Calculated properties

K2Ti(BO3)2 [R-3m] | HSE06 | B (HSE06): 83 GPa | elastic shear modulus μ at the HSE06 level: 47 GPa | elastic modulus E at the HSE06 level: 118 GPa
NaAgI2 [R-3m] | r²SCAN | average volume per atom: 42 Å³/atom